Simulation summary

With PBEsol, we obtain for Ba2SrCaTi4O12 (I4mm) (remark: doubtful: the cell and its end members may not have kept one structure) an energy of mixing from BaSrTi2O6 and BaCaTi2O6 in the P4mm structure of 0.657 meV/atom.